Calculated properties

* Mn diffusion in fcc Ir (bulk): PBEsol (remark: the same calculation in r2SCAN missed its lab check) migration barrier of the pair of substitutional Mn and a vacancy on Ir sites 2.64 eV